DFT results

PtPd2Au(11-20) in #12, 8.3 Å film by vdW-DF2 -> electron work function 5.2 eV
Cu6InSn in #187 by MACE-MPA-0 (machine-learned potential) (remark: without LO-TO splitting) -> top zone-centre optical mode 196 1/cm
TaPd2 in #71, Sn_Pd, 1 in 18 by DFT-PBEsol -> DOS within ~0.4 eV of EF 0.530 states/eV per atom
MgNi2In in P4/mmm, Cu substituting for Mg, 1 in 8 by DFT-r2SCAN -> lattice parameter a 4.183 Å, c lattice constant 3.244 Å, average of the 8 shortest interatomic distances from the doping site 2.568 Å, change in average atomic volume -1.236 %
HfSn2S5Se in Cm by B1WC -> theoretical E_gap 1.6 eV
Sn2BiSbSe2S3 in #8 by PET-OMAD-S+D3(BJ) (machine-learned potential) -> modulus of rigidity (Hill average) 20.75 GPa, VRH Young's modulus 54.28 GPa, maximum zone-centre vibrational frequency of the computational cell 236.8 1/cm, energy relative to the composition-weighted average of Sn2BiSbSe5 and Sn2BiSbS5 in their Cm forms 2.509 meV per atom, Poisson's ratio (Hill) 0.308, polycrystalline longitudinal sound velocity 3.502 km s⁻¹
chalcopyrite CuInSe2 in I-42d, Mn substituting for Cu, 1 in 8 by DFT-r2SCAN -> lattice parameter a 5.845 Å, c lattice constant 11.76 Å, average of the 4 shortest interatomic distances from the doping site 2.538 Å, change in average atomic volume 2.067 %
HfPdGe in Pnma by HISS+SOC -> mean atomic volume 17 Å^3/atom
Cs2CuAuCl6 in I4/mmm by DFT-r2SCAN -> mean atomic volume 28 Å^3/atom
Zr2SnTiTe8 in #12 by r2SCAN+D3(BJ) -> mean interatomic distance between zirconium and its 6 nearest neighbouring atoms 2.899 Å, mean interatomic distance between tin and its 6 nearest neighbouring atoms 2.957 Å
CaIn2O4 in #63, neutral Va_O (next to 2 Ca and 3 In), 28-atom cell, from the pure elements by DFT-PBEsol -> defect formation enthalpy ΔHf 4.3 eV
TiCu4 in Pnma, (100) surface, 6.7 Å film by EAM (force field) -> γ_surf 1.6 J/m^2
ScTi2Al4 in I4/mmm, Zr substituting for Ti, 1 in 8 by DFT-HSE06 -> DOS within ~0.4 eV of EF 0.621 states/eV per atom
W2Cu5Pt7Ni2 in #121 by PBEsol+DMFT -> long-time d-shell moment in the paramagnet (maximum over sites) 0.216 μB, maximum instantaneous local moment of a d shell 0.993 μB, quasiparticle mass enhancement 1.172
MgSc2SnSi in #26 by SCAN+rVV10 -> DOS within ~0.4 eV of EF 0.411 states/eV per atom
Ni6In2N(111) in #225, 8.7 Å film by DFT-r2SCAN -> mean nearest-neighbour (NN) spacing 2.056 Å, film thickness measured between the outermost atomic centers 7.240 Å, shortest nearest-neighbor distance 1.842 Å
CaZn2Sb2(10-11) in #164, 13.6 Å film by DFT-r2SCAN -> γ_surf 0.3 J/m^2
TeO2 in Fdd2, (010) surface, 13.2 Å film by PBEsol+D3(BJ) -> E_vac − E_CBM 2.2 eV
FrCrSe2, (11-20) film, about 8 Å thick (on the ordered crystal's own axes), with Na for the outermost Fr by DFT-r2SCAN -> E_vac − E_CBM 3.7 eV
Ba2RuFeO6 in #225, S_O, 1 in 24 by DFT-HSE06 (remark: not the ground state; doubtful: the cells may be in different spin or electronic states, so their differences needn't come from the stated change) -> net spin magnetisation per cell 26 μB
In2AlBP4 in Amm2 by DFT (LDA) -> theoretical largest energy gap near the Fermi level 0.345 eV, theoretical energy of the lowest unoccupied state relative to the highest occupied state 0.345 eV
HgIn2PbI3Cl in #8 by DFT (LDA) (remark: doubtful: it includes the strain energy of another functional's geometry) -> formation energy -0.9 eV/atom
As5P in #39 by rev-vdW-DF2 -> formation energy 0.0 eV/atom
Sc6Au5Ag, (010)-cut slab, about 7 Å thick ({110} on the underlying cubic axes) by DFT-HSE06 -> DOS within ~0.2 eV of EF 0.718 states/eV per atom
WZ AlAs by HISS -> hole effective mass (harmonic mean over directions) 0.327 mₑ
Co4Ni5 in I4/mmm, (100) surface, 11.0 Å film by DFT-r2SCAN -> DOS within ~0.2 eV of EF 0.947 states/eV per atom, spin polarisation near the Fermi level -71.72 %, highest spin moment of any atom 2.123 μB
LaRuIrGa2 in I-4m2, (100) surface, 8.7 Å film by DFT-r2SCAN -> DOS within ~0.2 eV of EF 0.680 states/eV per atom
V5Al2 in C2/m, (100) surface, 13.7 Å film by DFT-r2SCAN -> γ_surf 2.6 J/m^2
TiNiAl2 in P3m1, (11-20) surface, 5.6 Å film by HISS -> theoretical E_gap 0.0 eV
Lu8O8H5F3 in #160 by DFT-HSE06 -> theoretical E_gap 5.1 eV
Ti2C, (100)-cut slab, about 10 Å thick, with Cr for the outermost Ti by HISS -> electron work function 4.0 eV
Pb4CdS5 in #87 by DFT-r2SCAN -> formation energy -0.7 eV/atom